Simulation summary

Within r2SCAN+rVV10, a-Ta20.2Pb14.6O65.2 (remark: a learned potential made the glass) is found to have a mean Born charge (O) of -2.53 e, a mean Born charge (Pb) of 3.23 e and a mean Born charge (Ta) of 5.79 e.
Within HSE06, a Ru dopant on a Nb site (Ru_Nb) in a-Nb2O5 (mean value for the sites sampled) (remark: this method missed its lab check; a learned potential made the glass) is found to have a vertical level above valence band (charge -1 to 0) of 1.65 eV, a vertical level below conduction band (charge -1 to 0) of 2.67 eV, a vertical level above valence band (charge -1 to -2) of 4.21 eV, a vertical level below conduction band (charge -1 to -2) of 0.10 eV, a vertical level above valence band (charge -2 to -1) of 2.33 eV and a vertical level below conduction band (charge -2 to -1) of 1.98 eV.
Interstitial B (B_i) in a-InGaZnO4 (averaged over sites, E_F = E_VBM, μ_B from α-rhombohedral B) was studied in r²SCAN (remark: the same calculation in HSE06 failed its lab check; a learned potential made the glass; only 1 of 6 sites gave a value), where its formation energy (charge +1) equals -2.22 eV.
a-SiC0.667 (2.644 g/cm3) was studied in r2SCAN+rVV10 (remark: a learned potential made the glass; this method failed its lab check; its conductivities tend to be low), where its Allen-Feldman thermal conductivity (600 K) equals 1.24 W/(m K).
Within r2SCAN+rVV10, a-Mg21.7Al17.4Si4.3O56.5 (remark: a learned potential made the glass; this method failed its lab check; its conductivities tend to be low) is found to have a Allen-Feldman thermal conductivity (100 K) of 0.608 W/(m K), a Allen-Feldman thermal conductivity (150 K) of 0.928 W/(m K), a Allen-Feldman thermal conductivity (200 K) of 1.15 W/(m K), a Allen-Feldman thermal conductivity (250 K) of 1.31 W/(m K), a Allen-Feldman thermal conductivity (400 K) of 1.56 W/(m K) and a Allen-Feldman thermal conductivity (500 K) of 1.64 W/(m K).
a-Hf12.5Ti9.9La7.7Ba6.6O63.2 was studied in r²SCAN (remark: a learned potential made the glass), where its static dielectric constant equals 20.092.
Within r2SCAN+rVV10, amorphous Si72H28 at 2.260 g/cm³ (remark: a learned potential made the glass; this method failed its lab check; its conductivities tend to be low) is found to have a Allen-Feldman thermal conductivity (100 K) of 0.368 W/(m K), a Allen-Feldman thermal conductivity (150 K) of 0.475 W/(m K), a Allen-Feldman thermal conductivity (200 K) of 0.540 W/(m K), a Allen-Feldman thermal conductivity (250 K) of 0.582 W/(m K), a Allen-Feldman thermal conductivity (400 K) of 0.641 W/(m K) and a Allen-Feldman thermal conductivity (500 K) of 0.658 W/(m K).
amorphous Zn54Ge20Sn18In8 oxide was studied in r2SCAN with HSE06's shift (remark: a learned potential made the glass), where its refractive index at 633 nm equals 1.992.
Interstitial Zn in amorphous Ta2O5 (mean over sites) was studied in HSE06 (remark: this method failed its lab check; a learned potential made the glass; only 3 of 6 sites gave a value), where its effective correlation energy U (charge +1) equals -0.83 eV.
Within r2SCAN+rVV10, a-La20.7Al13.8Zr6.1O49.8N9.5 (remark: a learned potential made the glass) is found to have an electronic dielectric constant of 4.20 and a static dielectric constant of 19.9.
Within r2SCAN+rVV10, a-Si28.2Al6.2O65.6 (remark: a learned potential made the glass) is found to have a density of 2.28 g/cm³.
Within r2SCAN+rVV10, amorphous Hf57Mg43 oxide (remark: a learned potential made the glass; this method failed its lab check; its conductivities tend to be low) is found to have a Allen-Feldman thermal conductivity at 300 K of 0.872 W/(m K) and a thermal diffusivity at 300 K of 0.332 mm²/s.